Computed values

- In4TeSe2S (Cm): r²SCAN+D3(BJ) m$_{h}$* (harmonic average over directions) 0.274 mₑ
- CuAg$_{3}$Br$_{4}$ (P$\bar{4}$3m, #215): DFT-PBEsol m$_{h}$* (harmonic average over directions) 0.444 mₑ, G$_{H}$ 5.18 GPa, Young's modulus E in the Hill approximation 14.90 GPa, max. Γ phonon freq. (computed cell) 157.4 cm-1, ΔH$_{mix}$ relative to AgBr (F$\bar{4}$3m) and CuBr (F$\bar{4}$3m) 2.439 meV atom⁻¹, VRH Poisson's ratio 0.439
- SrCaScVO$_{6}$ (I$\bar{4}$, #82): PW91 (remark: doubtful) m$_{h}$* (harmonic average over directions) 2.146 mₑ
- MoSeTe (P6$_{3}$mc, #186), atomically thin sheet, 1 layer: DFT (r2SCAN) m$_{h}$* (harmonic average over directions) 0.758 mₑ
- Cs$_{2}$AgBiIBr$_{5}$ (I4mm, #107): DFT-PBEsol m$_{h}$* (harmonic average over directions) 0.325 mₑ, max. Γ phonon freq. (computed cell) 167.7 cm-1
- LuVAs$_{2}$Cl$_{2}$ (Pm, #6): vdW-DF-C09 (remark: doubtful) m$_{h}$* (harmonic average over directions) 1.488 mₑ
- YNbO$_{4}$ (P2$_{1}$, #4): DFT-PBEsol m$_{h}$* (harmonic average over directions) 1.746 mₑ, G$_{H}$ 79.26 GPa, Young's modulus E in the Hill approximation 202.1 GPa
- W$_{3}$MoSe$_{4}$Te$_{2}$S$_{2}$ (Pm, #6): r²SCAN+rVV10 m$_{h}$* (harmonic average over directions) 0.883 mₑ
- La$_{2}$HfZrO$_{7}$ (Imma, #74): DFT-PBE m$_{h}$* (harmonic average over directions) 0.781 mₑ, G$_{H}$ 85.23 GPa, Young's modulus E in the Hill approximation 216.9 GPa, max. Γ phonon freq. (computed cell) 725.5 cm-1, ΔH$_{mix}$ relative to La$_{2}$Zr$_{2}$O$_{7}$ (Fd$\bar{3}$m) and La$_{2}$Hf$_{2}$O$_{7}$ (Fd$\bar{3}$m) 0.121 meV atom⁻¹, VRH Poisson's ratio 0.272
- In$_{3}$Al$_{2}$GaN$_{6}$ (C2/m, #12): DFT-PBE m$_{h}$* (harmonic average over directions) 0.593 mₑ, G$_{H}$ 111.3 GPa, Young's modulus E in the Hill approximation 279.7 GPa, max. Γ phonon freq. (computed cell) 574.3 cm-1, ΔH$_{mix}$ relative to InAlN$_{2}$ (R$\bar{3}$m) and InGaN$_{2}$ (R$\bar{3}$m) 4.182 meV atom⁻¹
- HfSn$_{2}$S$_{5}$Se (Cm, #8): GLLB-SC (remark: doubtful) m$_{h}$* (harmonic average over directions) 0.588 mₑ
- SnGeF4 (P21), sheet, 1 layer: rVV10 m$_{h}$* (harmonic average over directions) 2.292 mₑ